DFT results

[PBE0-D3(BJ)] gas-phase reaction W(O)Me4 → W(O)Me3 + Me: W-L bond length in the reactant (L = leaving ligand, bound through C) = 2.170 Å, total Wiberg-Mayer bond order to the leaving ligand = 0.78, inverse compliance constant of the breaking bond = 145 N/m, q_Bader(leaving ligand) in the reactant = -0.36 e, electronic dissociation energy to unrelaxed fragments = 304 kJ/mol